Relaxed structures from a DFT study of Ni on Mo's site beside an adatom of H in free-standing monolayer 2H-MoS2

They can include metastable forms and reference structures, such as a clean host or a free molecule. Learned potentials proposed many of the starting structures, and made any amorphous part.

A slab (HMo35NiS72, charge +2, net moment 1 μB), relaxed in r2SCAN+rVV10:
109
Lattice="19.0338 0 0 -9.5169 16.4837 0 0 0 19" pbc="T T F"
S -0.012 1.838 7.304
S 9.506 1.836 7.331
S 12.661 1.841 7.302
S 15.827 1.85 7.273
S -1.593 4.604 7.289
S 1.6 4.569 7.316
S 4.774 4.566 7.345
S 7.933 4.581 7.337
S 11.093 4.589 7.323
S 14.258 4.595 7.306
S -3.18 7.334 7.322
S 0.002 7.324 7.319
S 3.182 7.317 7.326
S 6.355 7.326 7.33
S 9.521 7.335 7.336
S 12.682 7.339 7.331
S -1.593 10.075 7.335
S 1.584 10.065 7.323
S 4.766 10.065 7.324
S 7.956 10.082 7.337
S -0.013 12.817 7.334
S 3.154 12.807 7.309
S 6.333 12.805 7.308
S 7.82 15.543 7.257
S 1.559 15.566 7.317
S 4.686 15.554 7.276
S 3.201 1.786 7.4
S 6.353 1.826 7.365
S -4.765 10.084 7.357
S 11.107 10.088 7.361
S -6.346 12.845 7.429
S -3.185 12.827 7.375
S 9.57 12.866 7.39
S -4.769 15.571 7.426
S -1.595 15.567 7.353
S -8.064 15.662 7.741
Ni 18.58 0.171 8.7
Mo -1.6 2.776 8.827
Mo 6.268 16.468 8.815
Mo 6.374 0.005 8.94
Mo 9.519 0.004 8.892
Mo 12.667 0.007 8.861
Mo 1.626 2.764 8.887
Mo 4.781 2.752 8.93
Mo 7.941 2.755 8.904
Mo 11.098 2.754 8.877
Mo 14.257 2.753 8.85
Mo -0.002 5.482 8.867
Mo 3.179 5.487 8.887
Mo 6.353 5.502 8.895
Mo 9.518 5.501 8.89
Mo 12.684 5.5 8.878
Mo 15.855 5.489 8.866
Mo -1.585 8.234 8.881
Mo 1.591 8.233 8.878
Mo 4.765 8.238 8.884
Mo 7.934 8.248 8.892
Mo 11.104 8.244 8.902
Mo 14.273 8.236 8.894
Mo -3.166 10.981 8.913
Mo 0.003 10.981 8.887
Mo 3.173 10.983 8.875
Mo 6.354 10.988 8.88
Mo 9.521 10.999 8.921
Mo 12.691 10.975 8.939
Mo -1.578 13.734 8.912
Mo 1.583 13.733 8.877
Mo 4.739 13.736 8.857
Mo 7.896 13.726 8.867
Mo -7.877 13.706 9.045
Mo -4.739 13.732 8.973
Mo 3.261 0.008 9.059
S -0.006 1.705 10.287
S 7.927 15.603 10.309
S 12.687 1.837 10.423
S 15.853 1.826 10.383
S -1.589 4.561 10.418
S 1.573 4.58 10.441
S 11.106 4.582 10.44
S 14.271 4.571 10.423
S -3.168 7.309 10.437
S 0.002 7.311 10.43
S 3.175 7.324 10.44
S 6.348 7.333 10.45
S 1.594 10.063 10.437
S 4.76 10.074 10.436
S 0.019 12.81 10.449
S 3.17 12.816 10.428
S 6.318 12.828 10.424
S 1.591 15.567 10.435
S 4.731 15.569 10.413
S 9.533 1.838 10.45
S 3.194 1.89 10.515
S 6.38 1.851 10.485
S 4.771 4.604 10.462
S 7.941 4.592 10.455
S 9.515 7.325 10.452
S 12.69 7.316 10.451
S -4.741 10.043 10.471
S -1.571 10.054 10.451
S 7.923 10.072 10.456
S 11.093 10.055 10.481
S -6.287 12.753 10.541
S -3.131 12.796 10.491
S 9.481 12.827 10.496
S -1.544 15.565 10.474
S -4.651 15.56 10.552
S -7.791 15.512 10.743
H -7.008 15.045 11.743

A slab (HMo35NiS72, charge +2, net moment 1 μB), relaxed in r2SCAN+rVV10:
109
Lattice="19.0338 0 0 -9.5169 16.4837 0 0 0 19" pbc="T T F"
S -0.012 1.837 7.721
S 9.502 1.837 7.739
S 12.657 1.842 7.708
S 15.825 1.851 7.681
S -1.595 4.604 7.697
S 1.601 4.566 7.728
S 7.93 4.581 7.748
S 11.089 4.592 7.73
S 14.255 4.597 7.712
S -3.181 7.335 7.729
S 0.003 7.322 7.728
S 3.183 7.315 7.738
S 6.355 7.326 7.743
S 9.519 7.337 7.748
S 12.679 7.342 7.739
S -1.593 10.074 7.744
S 1.585 10.064 7.731
S 4.768 10.064 7.734
S -0.014 12.816 7.742
S 3.155 12.806 7.717
S 6.334 12.804 7.719
S 7.821 15.544 7.673
S 1.558 15.565 7.722
S 4.685 15.554 7.683
S 3.198 1.773 7.828
S 6.347 1.825 7.779
S 4.771 4.561 7.761
S -4.765 10.086 7.767
S 7.959 10.086 7.753
S 11.105 10.093 7.776
S -3.186 12.827 7.791
S 9.577 12.874 7.815
S -1.598 15.565 7.763
S -6.347 12.852 7.856
S -4.777 15.568 7.852
S -8.071 15.665 8.199
Ni 18.57 0.178 9.119
Mo -1.606 2.779 9.238
Mo 6.262 16.47 9.224
Mo 9.518 0.004 9.299
Mo 12.664 0.008 9.267
Mo 4.778 2.749 9.349
Mo 1.627 2.766 9.304
Mo 7.939 2.755 9.315
Mo 11.095 2.755 9.284
Mo 14.253 2.755 9.256
Mo -0.003 5.481 9.277
Mo 3.178 5.487 9.301
Mo 6.352 5.501 9.308
Mo 9.516 5.502 9.3
Mo 12.681 5.502 9.285
Mo 15.852 5.491 9.272
Mo -1.585 8.233 9.289
Mo 1.591 8.232 9.288
Mo 4.765 8.238 9.296
Mo 7.933 8.249 9.305
Mo 11.102 8.246 9.314
Mo 14.273 8.235 9.301
Mo -3.164 10.979 9.324
Mo 0.004 10.98 9.296
Mo 3.174 10.983 9.284
Mo 6.353 10.988 9.293
Mo 9.522 11.004 9.34
Mo -1.576 13.732 9.323
Mo 1.584 13.733 9.284
Mo 4.739 13.737 9.266
Mo 7.893 13.722 9.282
Mo 6.377 0.004 9.354
Mo 12.692 10.973 9.353
Mo -4.734 13.73 9.396
Mo 3.265 0.003 9.501
Mo -7.873 13.704 9.483
S -0.012 1.721 10.705
S 7.911 15.599 10.724
S 12.684 1.838 10.829
S 15.845 1.83 10.791
S -1.594 4.565 10.826
S 11.104 4.582 10.848
S 14.268 4.573 10.829
S -3.169 7.308 10.844
S 0.001 7.311 10.839
S 1.594 10.063 10.846
S 4.759 10.074 10.847
S 3.17 12.817 10.837
S 6.313 12.827 10.837
S 1.59 15.568 10.842
S 4.725 15.571 10.821
S 9.532 1.838 10.858
S 3.189 1.889 10.942
S 6.382 1.85 10.899
S 1.572 4.584 10.856
S 4.77 4.604 10.876
S 7.941 4.591 10.866
S 3.174 7.325 10.852
S 6.347 7.334 10.862
S 9.514 7.325 10.864
S 12.69 7.315 10.859
S -4.738 10.038 10.882
S -1.568 10.051 10.86
S 7.922 10.073 10.871
S 11.093 10.054 10.896
S -3.122 12.791 10.906
S 0.022 12.809 10.858
S 9.478 12.835 10.923
S -1.538 15.564 10.884
S -6.273 12.734 10.966
S -4.625 15.555 10.979
H -8.727 16.045 11.216
S -7.56 15.379 11.327

A slab (HMo35NiS72, net moment 1 μB), relaxed in r2SCAN+rVV10:
109
Lattice="19.0338 0 0 -9.5169 16.4837 0 0 0 19" pbc="T T F"
S 12.67 1.832 7.329
S 15.844 1.842 7.297
S 0.004 1.871 7.315
S -1.586 4.625 7.307
S 1.608 4.58 7.337
S 14.268 4.593 7.331
S -3.177 7.343 7.349
S 0.003 7.335 7.347
S 3.15 12.806 7.34
S 6.326 12.793 7.328
S 4.689 15.542 7.299
S 7.833 15.525 7.284
S 1.559 15.561 7.346
S 3.216 1.798 7.413
S 6.355 1.821 7.393
S 9.509 1.83 7.36
S 4.771 4.572 7.375
S 7.934 4.577 7.366
S 11.099 4.584 7.351
S 3.178 7.326 7.353
S 6.351 7.326 7.361
S 9.522 7.331 7.365
S 12.688 7.338 7.359
S -4.764 10.09 7.381
S -1.596 10.083 7.363
S 1.579 10.072 7.351
S 4.756 10.064 7.351
S 7.946 10.076 7.369
S 11.114 10.083 7.388
S -3.194 12.835 7.402
S -0.018 12.819 7.362
S 9.564 12.835 7.408
S -6.362 12.857 7.447
S -4.792 15.58 7.449
S -1.601 15.564 7.38
S -8.136 15.701 7.777
Ni 18.525 0.243 8.709
Mo -1.581 2.8 8.839
Mo 6.273 16.448 8.831
Mo 11.105 2.748 8.902
Mo 14.269 2.749 8.869
Mo 1.67 2.775 8.912
Mo 7.943 2.751 8.93
Mo -3.171 5.498 8.889
Mo 0.002 5.494 8.89
Mo 3.173 5.504 8.914
Mo 6.354 5.501 8.922
Mo 9.522 5.497 8.916
Mo 12.692 5.496 8.902
Mo -4.757 8.242 8.919
Mo -1.585 8.243 8.908
Mo 1.589 8.242 8.906
Mo 4.759 8.241 8.912
Mo 7.933 8.242 8.919
Mo 11.107 8.241 8.927
Mo -3.17 10.988 8.938
Mo -0.001 10.986 8.915
Mo 3.168 10.983 8.904
Mo 6.336 10.983 8.909
Mo 9.522 10.983 8.945
Mo -1.583 13.735 8.939
Mo 1.578 13.732 8.906
Mo 4.739 13.73 8.884
Mo 7.905 13.672 8.891
Mo 0 16.482 8.919
Mo 3.155 16.48 8.887
Mo 4.785 2.755 8.953
Mo -6.338 10.983 8.961
Mo -4.753 13.74 8.993
Mo -3.152 16.48 8.963
Mo 3.23 0.045 9.065
Mo 11.119 13.703 9.057
S 0.004 1.715 10.282
S 7.961 15.598 10.304
S 12.701 1.831 10.442
S 15.874 1.818 10.39
S -1.581 4.57 10.441
S 14.283 4.566 10.442
S 4.744 15.562 10.437
S 6.379 1.844 10.506
S 9.536 1.834 10.474
S 3.203 1.901 10.54
S 1.579 4.59 10.469
S 4.768 4.608 10.482
S 7.942 4.588 10.478
S 11.113 4.576 10.462
S -3.165 7.314 10.461
S 0.002 7.319 10.455
S 3.171 7.332 10.47
S 6.345 7.332 10.474
S 9.518 7.322 10.476
S 12.696 7.314 10.472
S -4.743 10.052 10.495
S -1.576 10.062 10.477
S 1.588 10.069 10.466
S 4.752 10.072 10.466
S 7.916 10.065 10.479
S 11.102 10.053 10.502
S -3.146 12.807 10.512
S 0.012 12.813 10.477
S 3.168 12.817 10.454
S 6.315 12.82 10.458
S 9.47 12.8 10.517
S -1.555 15.564 10.499
S 1.592 15.565 10.461
S -6.309 12.771 10.559
S -4.687 15.572 10.564
S -7.853 15.544 10.725
H -7.059 15.076 11.716

A slab (HMo35NiS72, net moment 3 μB), relaxed in r2SCAN+rVV10:
109
Lattice="19.0338 0 0 -9.5169 16.4837 0 0 0 19" pbc="T T F"
S 6.372 1.835 7.329
S 0.015 1.884 7.298
S 3.216 1.856 7.293
S -1.593 4.598 7.326
S 1.6 4.624 7.304
S 4.776 4.599 7.329
S 7.943 4.585 7.346
S -3.179 7.325 7.349
S -0.002 7.339 7.338
S 3.177 7.342 7.34
S -4.763 10.067 7.349
S -1.588 10.072 7.345
S -6.331 12.803 7.326
S -3.161 12.81 7.338
S -7.875 15.552 7.298
S -4.711 15.556 7.304
S -1.569 15.562 7.34
S 9.531 1.83 7.353
S 12.694 1.817 7.382
S 15.859 1.768 7.415
S 11.108 4.575 7.359
S 14.274 4.56 7.364
S 6.351 7.338 7.354
S 9.517 7.332 7.36
S 12.685 7.323 7.355
S 1.585 10.078 7.354
S 4.754 10.078 7.371
S 7.922 10.083 7.383
S 11.087 10.08 7.365
S 0.004 12.816 7.354
S 3.171 12.819 7.39
S 6.329 12.827 7.425
S 9.461 12.848 7.415
S 4.757 15.549 7.424
S 1.588 15.56 7.371
S 8.05 15.635 7.741
Ni 0.46 0.264 8.722
Mo 3.238 0.01 8.84
Mo 1.629 2.797 8.84
Mo 7.94 2.75 8.898
Mo 11.103 2.746 8.921
Mo 14.271 2.744 8.939
Mo -1.592 2.793 8.887
Mo 4.779 2.759 8.872
Mo -3.171 5.495 8.906
Mo 0.005 5.503 8.883
Mo 3.179 5.506 8.885
Mo 6.352 5.5 8.898
Mo 9.521 5.496 8.91
Mo 12.691 5.494 8.914
Mo -1.589 8.242 8.9
Mo 1.584 8.242 8.901
Mo 4.755 8.237 8.912
Mo 7.93 8.241 8.922
Mo 11.104 8.243 8.915
Mo 14.274 8.24 8.907
Mo -6.342 10.989 8.907
Mo -3.173 10.985 8.9
Mo -0.007 10.984 8.909
Mo 3.158 10.977 8.93
Mo 9.512 10.986 8.94
Mo -7.894 13.707 8.887
Mo -4.748 13.735 8.884
Mo -1.586 13.733 8.901
Mo 1.57 13.729 8.929
Mo -3.158 16.482 8.885
Mo -0.005 16.481 8.911
Mo 6.323 10.968 8.953
Mo 4.728 13.718 8.982
Mo 7.855 13.668 9.048
Mo 3.145 16.474 8.952
Mo 6.248 16.451 9.047
S 0.015 1.751 10.306
S -7.991 15.619 10.307
S 3.188 1.84 10.407
S 6.346 1.833 10.44
S 1.594 4.577 10.434
S 4.762 4.578 10.441
S -4.754 15.574 10.435
S 9.508 1.833 10.467
S 12.674 1.84 10.493
S 15.877 1.863 10.501
S -1.566 4.592 10.457
S 7.931 4.578 10.458
S 11.102 4.583 10.47
S 14.278 4.59 10.475
S -3.171 7.326 10.461
S -0.001 7.322 10.451
S 3.165 7.316 10.458
S 6.342 7.316 10.467
S 9.521 7.322 10.471
S 12.692 7.326 10.468
S 4.731 10.04 10.489
S -4.756 10.073 10.461
S -1.594 10.068 10.46
S 1.566 10.058 10.471
S 7.931 10.054 10.494
S 11.115 10.069 10.475
S -6.322 12.83 10.457
S -3.175 12.82 10.451
S -0.023 12.81 10.471
S 3.124 12.792 10.505
S 9.553 12.817 10.503
S -1.597 15.565 10.457
S 1.545 15.56 10.488
S 6.271 12.741 10.561
S 4.653 15.544 10.56
S 7.812 15.499 10.714
H 7.016 15.039 11.707

A slab (HMo35NiS72, net moment 1 μB), relaxed in r2SCAN+rVV10:
109
Lattice="19.0338 0 0 -9.5169 16.4837 0 0 0 19" pbc="T T F"
S 12.666 1.834 7.728
S 15.841 1.845 7.699
S 0.004 1.861 7.731
S -1.586 4.621 7.71
S 1.609 4.57 7.747
S 14.266 4.595 7.731
S -3.177 7.342 7.748
S 0.005 7.33 7.749
S 3.151 12.805 7.741
S 6.329 12.795 7.734
S 4.686 15.543 7.699
S 7.831 15.528 7.695
S 1.556 15.561 7.744
S 3.215 1.784 7.837
S 6.35 1.82 7.802
S 9.504 1.831 7.761
S 4.768 4.567 7.785
S 7.93 4.578 7.77
S 11.095 4.587 7.751
S 3.179 7.323 7.757
S 6.351 7.326 7.765
S 9.52 7.335 7.768
S 12.685 7.341 7.76
S -4.764 10.093 7.784
S -1.595 10.082 7.764
S 1.58 10.069 7.753
S 4.758 10.063 7.754
S 7.95 10.082 7.776
S 11.112 10.09 7.795
S -3.196 12.836 7.812
S -0.019 12.817 7.763
S 9.573 12.849 7.829
S -1.604 15.563 7.783
S -6.362 12.866 7.867
S -4.799 15.578 7.87
S -8.14 15.708 8.23
Ni 18.519 0.238 9.122
Mo -1.59 2.8 9.246
Mo 6.263 16.454 9.234
Mo 11.102 2.749 9.301
Mo 1.673 2.772 9.329
Mo 7.942 2.752 9.334
Mo 14.264 2.751 9.269
Mo -3.173 5.499 9.289
Mo 0.001 5.49 9.295
Mo 3.171 5.503 9.322
Mo 6.353 5.502 9.327
Mo 9.52 5.499 9.318
Mo 12.689 5.498 9.302
Mo -4.757 8.241 9.319
Mo -1.585 8.242 9.308
Mo 1.59 8.24 9.309
Mo 4.759 8.241 9.316
Mo 7.933 8.245 9.324
Mo 11.105 8.243 9.33
Mo -3.167 10.986 9.342
Mo 0 10.984 9.316
Mo 3.168 10.983 9.306
Mo 6.337 10.984 9.314
Mo -1.58 13.734 9.343
Mo 1.578 13.731 9.305
Mo 4.738 13.731 9.286
Mo 7.901 13.677 9.302
Mo -0.001 16.482 9.319
Mo 3.15 16.481 9.286
Mo 4.784 2.753 9.368
Mo -6.336 10.981 9.368
Mo 9.523 10.989 9.357
Mo -4.748 13.739 9.411
Mo -3.148 16.477 9.373
Mo 3.237 0.04 9.504
Mo -7.905 13.705 9.492
S -0.002 1.724 10.697
S 7.936 15.594 10.72
S 12.696 1.832 10.841
S 15.863 1.823 10.793
S -1.586 4.572 10.844
S 14.279 4.568 10.841
S 4.735 15.564 10.839
S 6.383 1.844 10.914
S 9.536 1.834 10.874
S 1.578 4.592 10.879
S 4.768 4.61 10.891
S 7.942 4.589 10.882
S 11.112 4.578 10.862
S -3.166 7.314 10.861
S 0.001 7.318 10.857
S 3.17 7.333 10.874
S 6.345 7.334 10.879
S 9.517 7.323 10.879
S 12.695 7.314 10.873
S -4.739 10.046 10.898
S -1.573 10.059 10.879
S 1.589 10.068 10.867
S 4.751 10.073 10.869
S 7.916 10.067 10.886
S 11.102 10.053 10.908
S -3.136 12.801 10.92
S 0.016 12.81 10.878
S 3.167 12.817 10.855
S 6.309 12.821 10.864
S 9.467 12.808 10.935
S -1.547 15.562 10.903
S 1.59 15.565 10.861
S 3.204 1.904 10.962
S -6.292 12.751 10.981
S -4.659 15.568 10.989
H -8.813 16.049 11.168
S -7.629 15.418 11.305

A slab (HMo35NiS72, net moment 3 μB), relaxed in r2SCAN+rVV10:
109
Lattice="19.0338 0 0 -9.5169 16.4837 0 0 0 19" pbc="T T F"
S 7.92 10.041 7.732
S 11.113 10.041 7.732
S -4.745 10.057 7.745
S 4.744 10.057 7.746
S -6.312 12.783 7.71
S -3.16 12.816 7.745
S 3.158 12.815 7.746
S 6.311 12.782 7.711
S 9.516 12.766 7.699
S -7.892 15.528 7.716
S 7.891 15.527 7.716
S -4.74 15.566 7.74
S 4.738 15.566 7.74
S 6.323 1.841 7.783
S 9.516 1.834 7.77
S 12.709 1.841 7.783
S 3.106 1.869 7.847
S 15.927 1.868 7.848
S 4.74 4.574 7.801
S 7.923 4.57 7.773
S 11.11 4.57 7.773
S 14.294 4.574 7.801
S -3.163 7.323 7.784
S 0 7.322 7.81
S 3.162 7.323 7.784
S 6.334 7.307 7.762
S 9.516 7.304 7.753
S 12.698 7.306 7.762
S -1.581 10.069 7.763
S 1.58 10.069 7.764
S -0.001 12.822 7.754
S -1.585 15.575 7.761
S 1.583 15.575 7.761
S -1.565 4.581 7.857
S 1.564 4.581 7.858
S 0 1.685 8.204
Ni 9.516 15.934 9.143
Mo 7.906 13.666 9.248
Mo 11.126 13.666 9.248
Mo 9.516 0 9.32
Mo 7.928 2.742 9.33
Mo 11.105 2.742 9.33
Mo 6.343 5.491 9.335
Mo 9.516 5.485 9.321
Mo 12.69 5.49 9.335
Mo -4.76 8.245 9.32
Mo 4.759 8.245 9.32
Mo 7.928 8.227 9.304
Mo 11.104 8.227 9.304
Mo -1.589 8.261 9.343
Mo 1.588 8.261 9.343
Mo -6.337 10.972 9.288
Mo -3.171 10.989 9.307
Mo -0.001 10.998 9.317
Mo 3.17 10.989 9.308
Mo 6.336 10.972 9.289
Mo 9.516 10.958 9.275
Mo -4.755 13.725 9.292
Mo -1.585 13.738 9.309
Mo 1.583 13.738 9.31
Mo 4.753 13.725 9.293
Mo -6.3 16.464 9.306
Mo -3.173 16.48 9.321
Mo 3.171 16.479 9.321
Mo 6.297 16.463 9.306
Mo 4.753 2.749 9.364
Mo 14.28 2.749 9.364
Mo -3.18 5.523 9.371
Mo 0 5.533 9.41
Mo 3.179 5.524 9.371
Mo -1.603 2.849 9.495
Mo 1.603 2.848 9.495
S -7.994 15.575 10.727
S 7.993 15.576 10.726
S 7.932 10.065 10.844
S 11.101 10.065 10.844
S -6.349 12.805 10.841
S 6.348 12.806 10.842
S 9.517 12.791 10.813
S 3.189 1.794 10.933
S 6.354 1.819 10.893
S 9.516 1.825 10.883
S 12.679 1.819 10.893
S 15.845 1.793 10.932
S 4.775 4.587 10.912
S 7.936 4.575 10.884
S 11.098 4.575 10.884
S 14.258 4.587 10.912
S 6.351 7.332 10.876
S 9.517 7.323 10.865
S 12.682 7.332 10.875
S -3.19 7.37 10.902
S -0.001 7.391 10.923
S 3.189 7.37 10.902
S -4.764 10.082 10.863
S -1.591 10.101 10.88
S 1.589 10.101 10.881
S 4.763 10.082 10.864
S -3.176 12.82 10.859
S -0.001 12.829 10.87
S 3.174 12.82 10.859
S -4.754 15.536 10.872
S 4.752 15.536 10.872
S -1.586 15.562 10.873
S 1.584 15.562 10.873
S -1.628 4.704 10.993
S 1.627 4.704 10.993
H -0.002 0.875 11.118
S 0 2.215 11.301

A slab (HMo35NiS72, charge +1, net moment 2 μB), relaxed in r2SCAN+rVV10:
109
Lattice="19.0338 0 0 -9.5169 16.4837 0 0 0 19" pbc="T T F"
S 9.506 1.831 7.34
S 12.668 1.835 7.311
S 15.835 1.846 7.276
S -0.009 1.893 7.284
S -1.596 4.63 7.286
S 1.601 4.595 7.313
S 7.93 4.574 7.346
S 11.095 4.583 7.331
S 14.262 4.595 7.311
S -3.18 7.344 7.327
S 0.002 7.34 7.323
S 3.181 7.325 7.333
S 6.351 7.322 7.341
S 9.52 7.327 7.346
S 12.684 7.335 7.34
S -1.594 10.083 7.343
S 1.584 10.074 7.331
S 4.762 10.065 7.333
S -0.013 12.821 7.343
S 3.16 12.811 7.323
S 6.338 12.798 7.312
S 7.872 15.544 7.284
S 1.566 15.565 7.327
S 4.709 15.551 7.286
S 3.192 1.781 7.402
S 6.345 1.82 7.372
S 4.768 4.565 7.352
S -4.764 10.085 7.362
S 7.947 10.071 7.351
S 11.113 10.077 7.372
S -6.357 12.846 7.431
S -3.19 12.83 7.385
S 9.57 12.828 7.402
S -4.787 15.566 7.431
S -1.6 15.565 7.362
S -8.109 15.67 7.745
Ni 18.586 0.258 8.693
Mo -1.597 2.801 8.82
Mo 6.292 16.466 8.819
Mo 6.362 -0.001 8.946
Mo 9.519 0.001 8.9
Mo 12.68 0.001 8.869
Mo 7.937 2.748 8.911
Mo 11.101 2.748 8.884
Mo 1.621 2.789 8.88
Mo 4.772 2.75 8.932
Mo 14.265 2.752 8.852
Mo -0.003 5.5 8.868
Mo 3.176 5.497 8.893
Mo 6.349 5.495 8.902
Mo 9.518 5.493 8.898
Mo 12.687 5.495 8.884
Mo 15.856 5.501 8.869
Mo -1.586 8.243 8.887
Mo 1.59 8.242 8.886
Mo 4.762 8.239 8.893
Mo 7.931 8.237 8.902
Mo 11.105 8.235 8.91
Mo 14.275 8.238 8.9
Mo -6.336 10.974 8.945
Mo -3.168 10.984 8.92
Mo 0.002 10.987 8.896
Mo 3.174 10.985 8.885
Mo 6.344 10.984 8.892
Mo 9.521 10.975 8.932
Mo -1.58 13.734 8.92
Mo 1.585 13.735 8.887
Mo 4.752 13.736 8.868
Mo 7.912 13.684 8.879
Mo -4.751 13.731 8.979
Mo 3.238 0.001 9.056
Mo 11.134 13.678 9.055
S -0.008 1.753 10.29
S 7.994 15.613 10.289
S 12.698 1.833 10.425
S 15.867 1.828 10.38
S -1.589 4.577 10.419
S 1.571 4.595 10.444
S 11.109 4.575 10.445
S 14.277 4.57 10.425
S -3.167 7.315 10.442
S 0.001 7.322 10.436
S 3.172 7.329 10.448
S 1.592 10.069 10.446
S 4.756 10.072 10.448
S 3.176 12.821 10.435
S 6.322 12.825 10.443
S 1.598 15.568 10.442
S 4.758 15.57 10.419
S 6.369 1.846 10.488
S 9.532 1.834 10.456
S 3.176 1.885 10.508
S 4.763 4.599 10.465
S 7.938 4.584 10.46
S 6.343 7.326 10.457
S 9.515 7.317 10.46
S 12.694 7.31 10.456
S -4.739 10.044 10.479
S 11.102 10.044 10.487
S -1.572 10.06 10.458
S 7.915 10.058 10.465
S -3.138 12.8 10.495
S 0.018 12.814 10.458
S 9.471 12.79 10.508
S -1.551 15.565 10.479
S -6.295 12.751 10.553
S -4.674 15.559 10.554
S -7.836 15.512 10.731
H -7.04 15.053 11.724

A slab (HMo35NiS72, charge +1), relaxed in r2SCAN+rVV10:
109
Lattice="19.0338 0 0 -9.5169 16.4837 0 0 0 19" pbc="T T F"
S 9.505 1.83 7.336
S 12.666 1.837 7.309
S 15.834 1.847 7.281
S -0.022 1.904 7.281
S -1.6 4.637 7.284
S 1.598 4.583 7.315
S 4.768 4.56 7.346
S 7.93 4.575 7.34
S 11.094 4.584 7.327
S 14.259 4.595 7.309
S -3.181 7.346 7.325
S 0.002 7.34 7.32
S 3.181 7.322 7.328
S 6.352 7.322 7.333
S 9.52 7.329 7.34
S 12.684 7.337 7.336
S -1.593 10.083 7.34
S 1.586 10.073 7.327
S 4.766 10.067 7.328
S 7.953 10.075 7.346
S -0.012 12.821 7.34
S 3.16 12.81 7.319
S 6.345 12.807 7.315
S 4.698 15.549 7.283
S 7.849 15.549 7.277
S 1.564 15.565 7.325
S 3.184 1.787 7.386
S 6.348 1.819 7.364
S -4.763 10.086 7.36
S 11.115 10.078 7.364
S -6.356 12.84 7.433
S -3.185 12.828 7.378
S 9.561 12.836 7.386
S -4.78 15.568 7.432
S -1.599 15.565 7.359
S -8.108 15.672 7.779
Ni 18.542 0.279 8.705
Mo -1.594 2.817 8.822
Mo 6.277 16.455 8.821
Mo 6.366 0.004 8.942
Mo 9.518 0.001 8.897
Mo 12.675 0.003 8.868
Mo 4.773 2.741 8.926
Mo 7.935 2.749 8.906
Mo 11.099 2.749 8.881
Mo 1.634 2.775 8.883
Mo 14.261 2.755 8.852
Mo -0.005 5.501 8.866
Mo 3.176 5.493 8.886
Mo 6.348 5.496 8.895
Mo 9.516 5.495 8.892
Mo 12.685 5.497 8.881
Mo 15.852 5.504 8.868
Mo -4.759 8.24 8.898
Mo -1.585 8.243 8.884
Mo 1.591 8.241 8.881
Mo 4.764 8.238 8.886
Mo 7.931 8.239 8.895
Mo 11.104 8.237 8.906
Mo -3.167 10.986 8.917
Mo 0.004 10.986 8.892
Mo 3.175 10.985 8.881
Mo 6.348 10.986 8.886
Mo 9.529 10.981 8.925
Mo 12.695 10.969 8.942
Mo -1.58 13.733 8.917
Mo 1.585 13.734 8.884
Mo 4.748 13.737 8.866
Mo 7.927 13.683 8.882
Mo 3.223 0.004 9.042
Mo -7.908 13.693 9.042
Mo -4.742 13.727 8.974
S -0.02 1.771 10.289
S 7.966 15.613 10.291
S 12.694 1.836 10.425
S 15.866 1.828 10.377
S -1.592 4.588 10.421
S 1.574 4.591 10.437
S 11.106 4.577 10.442
S 14.274 4.572 10.425
S -3.168 7.318 10.441
S 0.003 7.323 10.433
S 3.174 7.325 10.442
S 1.595 10.068 10.441
S 4.76 10.072 10.441
S 3.175 12.819 10.433
S 6.326 12.824 10.436
S 1.594 15.568 10.441
S 4.744 15.568 10.421
S 6.37 1.847 10.485
S 9.53 1.835 10.452
S 3.177 1.884 10.507
S 4.764 4.594 10.456
S 7.936 4.586 10.454
S 6.344 7.326 10.45
S 9.513 7.318 10.454
S 12.692 7.313 10.453
S -4.74 10.045 10.476
S 11.101 10.044 10.485
S -1.571 10.061 10.455
S 7.921 10.061 10.457
S -6.299 12.754 10.539
S -3.136 12.8 10.495
S 0.018 12.813 10.455
S 9.474 12.793 10.506
S -4.677 15.562 10.539
S -1.552 15.565 10.476
S -7.829 15.51 10.722
H -7.043 15.054 11.723
